Calculations on CaMnO2 in C2/m (under biaxial strain of -1.6% in the (001) plane) with PBE yield a computed bandgap of 1.24 eV.

With PBEsol, we obtain for Fe2CoPd in P2/m a computed bandgap of 0.00 eV.